Zr4MnNiAs2 in #6 | r2SCAN meta-GGA | free-carrier plasma frequency: 2.26 eV | root-mean-square Fermi velocity: 2.68 ×10⁵ m/s | product of resistivity and mean free path: 28.4 ×10⁻¹⁶ Ω m² | lowest plasma frequency ω_p: 1.20 eV | ω_p,max: 2.99 eV | ρλ product along the best axis: 17.1 ×10⁻¹⁶ Ω m²
ZnInGa6 in Pmm2 | r2SCAN meta-GGA | ε′(633 nm): -14 | imaginary part of the dielectric function at 633 nm: 9.7
LaScNi2Si4 in #38 | r2SCAN meta-GGA | shear modulus: 64.1 GPa | Young's modulus (Y): 164 GPa | Poisson ratio (ν): 0.28 | volumetric mass density: 5.24 g/cm³ | bulk modulus B: 124 GPa | universal anisotropy factor A_U: 0.20
baylissite (K2Mg(CO3)2·4H2O) | r2SCAN+rVV10 | electron occupation of the 3p subshell per potassium atom: 6.0 | mean energy of the filled potassium 3p states measured from the valence band edge: -11.42 eV | electron occupation of the 1s subshell per hydrogen atom: 0.4 | mean energy of the filled hydrogen 1s states measured from the valence band edge: -7.13 eV | electron occupation of the 2p subshell per carbon atom: 1.4 | mean energy of the filled carbon 2p states measured from the valence band edge: -5.51 eV